DFT results

reaction Ru(CH3C(CH)CHC(CH2)CH3)* → Ru* + CH3C(CH)CHC(CH2)CH3* on Ru(10-15) precovered with 13.3 O per nm², 1.35 nm² cell by rev-vdW-DF2 (remark: this method missed its lab check on clean surfaces' barriers; the layer rearranges into a higher form than its reference, and a lower one may exist; the search may have missed a lower arrangement of the layer; the clean surface was searched harder than the layer; it binds differently on the clean surface) -> transition-state destabilization relative to the clean surface, both energies referenced to the gas (positive = less stable) 6.57 eV